Computed values

* TlNdS2 (R-3m), carriers: electrons: PBEsol, with the gap widened to HSE06's (remark: 4f levels left out) ε∞ (scissor-corrected to the HSE06 gap) 6.6, total (electronic + ionic) dielectric constant with the gap shifted to that of HSE06 26.8
* AgCu2Sc3Se6 (C2/m): HSE06 hybrid DFT calculated electronic band gap 1.7 eV
* CoGe (P63/mcm): r2SCAN meta-GGA cell volume per atom 13 Å³/atom
* Mn3FeS4 (P-3m1): r2SCAN meta-GGA largest site-resolved magnetic moment 4.21 μB, Js 0.09 T
* Gd2W3O12 (P213): r2SCAN meta-GGA enthalpy of formation -2.8 eV/atom [lab value: Gd2W3O12 (C2/c): formation enthalpy -4607 kJ/mol, or -2.809 eV/atom (298 K)]
* NaDy3Mn4B16 (Pm): r2SCAN meta-GGA (remark: 4f moments left out) net magnetization 0.0 Bohr magnetons per atom
* Ba5Bi6O18 (P321): r2SCAN meta-GGA bulk modulus B0 114 GPa
* CsRb2TaTe4 (Pnma): r²SCAN+rVV10 theoretical density 4.83 g cm⁻³, energy above the lowest-energy combination of other phases -4 meV atom⁻¹, atomisation energy per atom 3.60 eV/atom